Compound  Space group  Case  Method  Bader charge on Ta for defect charge state q = +3 [e]  Bader charge on Ta for defect charge state q = +2 [e]  Bader charge on Ta for defect charge state q = +1 [e]  Bader charge on Ta for defect charge state q = -2 [e]
Ge4S3Se  P-1  Ta-on-Ge substitution, chemically ordered alloy, 2i site, 3 S neighbors, mean bond length 2.44 Å  r2SCAN+rVV10  2.08  1.83  1.66  1.40